Computed values

Compound; Space group; Method; Direct absorption edge (α = 1 μm⁻¹) [eV]; Computed absorption onset relative to the band gap [eV]; Direct absorption edge (α = 10 μm⁻¹) [eV]; α_dir(589 nm) [per μm]; Theoretical maximum power conversion efficiency of a 0.5 μm thick solar cell from direct absorption [%]
ZnRu(NH3)4(NO)(OH)Cl4; Cmc21; r²SCAN+rVV10 shifted to the HSE06 gap; 4.37; 0.01; 4.78; 0.00; 0.0